First-principles data

YbKSe2 (R-3m) was studied in r²SCAN+rVV10, where its Re(ε) at 633 nm equals 3.6 and its imaginary relative permittivity (2nk) at 633 nm equals 0.57.

Au7Y3Si4 (C2/m) was studied in r2SCAN, where its ⟨ε2^inter⟩ (800–2500 nm) equals 29.

Within r2SCAN, Al2CuIr2CrZr2 (P-4m2) is found to have a saturation magnetic polarisation Js of 0.28 T and a spin polarisation P(EF) of 99 %.

Within r2SCAN, MnSrPF (P4/nmm) is found to have a Pugh's ratio B/G of 1.56, a longitudinal acoustic velocity of 5.15 km s⁻¹, a transverse speed of sound of 3.03 km s⁻¹, a vm of 3.36 km s⁻¹, a Debye temperature TD of 380 K and an amorphous limit of the lattice thermal conductivity of 0.90 W/m·K.

Within HSE06, Li2TlBr3 (P-4m2) is found to have a calculated minimum vertical gap between the valence and conduction bands of 4.51 eV, a calculated band gap with SOC of 3.82 eV and a calculated lowest direct bandgap including spin-orbit interaction of 4.26 eV.

Within r²SCAN+rVV10, KLaIn2Br6 (R3) is found to have a volume of 38 Å³/atom.

Within r2SCAN, Au5RhMg6 (Cmmm) is found to have a DOS at the Fermi level (SOC included) of 0.31 per eV per atom.

BiTaP4O14 (P2_1/c) was studied in HSE06, where its calculated band gap equals 4.6 eV.

Within r²SCAN+U, LiVO5P (Pnma) is found to have a nearest-neighbour P–O distance of 1.52 Å, a nearest-neighbour V–O distance of 1.65 Å and a nearest-neighbour Li–O distance of 2.04 Å.

Within r2SCAN, Ca4Rh (Pm-3m) is found to have a plasma frequency of 3.71 eV, an RMS Fermi velocity of 4.98 ×10⁵ m/s and a figure of merit ρ0λ of 19.0 ×10⁻¹⁶ Ω m².

Pu3CeNa4S8 (R-3m) was studied in r2SCAN, where its electron effective mass equals 16.00 m_0.

PdScP (P2_1/m) was studied in r2SCAN, where its formation enthalpy equals -1.3 eV/atom.